r2SCAN run on MnInAl2 (space group P4/nmm, tetragonal) finished: density = 5.33 g/cc, formation energy with respect to competing phases = 32 meV atom⁻¹, atomization energy per atom = 3.37 eV atom⁻¹, DOS at the Fermi level = 0.39 per eV per atom
r2SCAN run on ScGeBO5 (space group P31, trigonal) finished: density = 4.19 g/cc, formation energy with respect to competing phases = 125 meV atom⁻¹, atomization energy per atom = 6.14 eV atom⁻¹
r²SCAN+rVV10 run on HgBeO2 (space group P21, monoclinic) finished: density = 8.29 g/cc, formation energy with respect to competing phases = 126 meV atom⁻¹, atomization energy per atom = 4.19 eV atom⁻¹
r²SCAN+rVV10 run on AlSiNSeF2 (space group P21/c) finished: density = 3.77 g/cc, formation energy with respect to competing phases = 200 meV atom⁻¹, atomization energy per atom = 5.10 eV atom⁻¹
r²SCAN+rVV10 run on YInW2N6 (space group P21/m, monoclinic) finished: density = 8.07 g/cc, formation energy with respect to competing phases = 37 meV atom⁻¹, atomization energy per atom = 6.03 eV atom⁻¹
r2SCAN run on Au5Ge3F (space group P-62m, hexagonal) finished: density = 13.05 g/cc, formation energy with respect to competing phases = 258 meV atom⁻¹, atomization energy per atom = 3.40 eV atom⁻¹, DOS at the Fermi level = 0.34 per eV per atom
r²SCAN+rVV10 run on TiVO4(NO3) (space group Pcca, orthorhombic) finished: density = 2.76 g/cc, formation energy with respect to competing phases = 29 meV atom⁻¹, atomization energy per atom = 5.41 eV atom⁻¹
r2SCAN run on MgMn3GeSe2 (space group P4/nmm, tetragonal) finished: density = 4.47 g/cc, formation energy with respect to competing phases = 91 meV atom⁻¹, atomization energy per atom = 3.58 eV atom⁻¹